Calculated properties

[HSE06@PBE] ordered Sn₀.₅Si₀.₅O₂(010) surface in Pc, monoclinic, 5.3 Å thick film: calculated minimum direct energy gap = 4.654 eV